r2SCAN meta-GGA run on HgCa2 (space group No. 62) finished: average Bader volume of Ca = 17.8 Å^3, average Bader volume of Hg = 58.0 Å^3
r2SCAN meta-GGA run on Zn5Rb2As4 (space group No. 63) finished: average Bader volume of Rb = 24.9 Å^3, average Bader volume of Zn = 15.5 Å^3, average Bader volume of As = 29.0 Å^3
r2SCAN meta-GGA run on BaZn2AlSn (space group I4mm) finished: average Bader volume of Ba = 27.0 Å^3, average Bader volume of Zn = 21.6 Å^3, average Bader volume of Al = 17.7 Å^3, average Bader volume of Sn = 32.8 Å^3
r²SCAN+rVV10 run on Zr2HgI4 (space group No. 12) finished: average Bader volume of Hg = 43.1 Å^3, average Bader volume of Zr = 17.3 Å^3, average Bader volume of I = 39.5 Å^3
r2SCAN meta-GGA run on strontium zirconium oxide (space group No. 63) finished: average Bader volume of Sr = 16.6 Å^3, average Bader volume of Zr = 9.9 Å^3, average Bader volume of O = 14.4 Å^3
r²SCAN+U run on VNiFrF6 (space group No. 74) finished: average Bader volume of Fr = 40.5 Å^3, average Bader volume of Ni = 8.7 Å^3, average Bader volume of V = 7.7 Å^3, average Bader volume of F = 14.1 Å^3
r2SCAN meta-GGA run on AgPd4La2Sb3 (space group No. 115) finished: average Bader volume of La = 23.3 Å^3, average Bader volume of Pd = 21.0 Å^3, average Bader volume of Ag = 19.7 Å^3, average Bader volume of Sb = 24.4 Å^3
r2SCAN meta-GGA run on Au9Pd3Ba (space group No. 12) finished: average Bader volume of Ba = 22.9 Å^3, average Bader volume of Pd = 16.0 Å^3, average Bader volume of Au = 19.6 Å^3